At the HSE06 level, Cl_{O}-N_{O} in m-zirconium oxide (charge +1, spin 1/2, on the O site with 3 Zr at a mean 2.09 Å and the O site with 3 Zr at a mean 2.09 Å, about C1 symmetry, nucleus: Zr with 5 O at 2.05 to 2.19 Å, 1 N at 2.23 Å and 1 Cl at 2.45 Å, 2.23 Å from the atom with the most spin) (remark: this charge is never the stable one) shows a quadrupole interaction constant eQV_zz/h for zirconium-91 of -31.2 MHz, a ηQ of 0.86, a spin-up minus spin-down electron count in the atom's Voronoi cell of -0.011 electrons, a l = 0 projected spin population in the atom's PAW sphere of -0.003 electrons, a p contribution to the site's PAW-sphere spin magnetisation of -0.001 electrons and a d-orbital spin population in the atom's PAW sphere of -0.010 electrons.